Computed values

dissociation of adsorbed SiHF into adsorbed SiH and F on Ru(0001) by r2SCAN+rVV10//rev-vdW-DF2 (remark: the same calculation in rev-vdW-DF2 missed its lab check; a bond is so stretched that an adsorbate may be little more than its pieces; the barrier may be far too high, as the path may not begin at the reactant's lowest pose) -> barrier height from the adsorbed reactant to the transition state 1.59 eV